DFT results

compound, space group, case, lab value, functional, remark, result
TaRuCo, P6₃/mmc, at 3 GPa, -, HSE, -, cell volume per atom 13.3 Å^3/atom
La₂Co₄ZnGe₃, P4̄m2, -, -, AM05, doubtful: it includes the strain energy of another functional's geometry, formation energy -0.43 eV/atom
Sr₂Sb₂O₂S₃, C2/m, "(001) in-plane biaxial strain of +2.4%, no out-of-plane cell relaxation", -, PBEsol+D3, -, E_strain 10.46 meV per atom; average in-plane stress (tensile positive) 3.113 GPa
Cd₅NiO₆, C2/m, -, -, PBEsol+DMFT, -, max. long-lived d moment (PM state) 1.897 μB; max. instantaneous d moment 1.924 μB
h-MgO, P63/mmc, -1.5% biaxial strain in the (11-20) plane, "unstrained MgO (magnesia, Fm-3m): band gap = 7.8 eV", TPSSh, -, computed smallest direct gap 4.426 eV; E_strain 3.143 meV per atom; average in-plane stress (tensile positive) -2.844 GPa
YRu, Pm3̄m, -, -, HSE, -, computed bandgap 0.00 eV
C₆H₄ClNO₂, P1, at 4 GPa, -, r2SCAN+rVV10, -, computed smallest direct gap 3.382 eV
TaCrSiC₃, P3m1, -, -, TM, -, cell volume per atom 11.6 Å^3/atom
NbTa2Ge2Si4, C222, -, -, MACE-MPA-0 (machine-learned potential), -, lowest optical phonon frequency at Γ (imaginary shown as negative) 113.6 cm^-1
CsRbHfBr₆, I4̄, -, -, GGA-PBEsol, doubtful, m_h* (harmonic average over directions) 1.183 m0
orthorhombic perovskite KNbO₃, -, -, -, OFR2, -, computed bandgap 2.05 eV
Ni7Ag, Fm-3m, -, -, EAM (force field), -, bulk modulus 144 GPa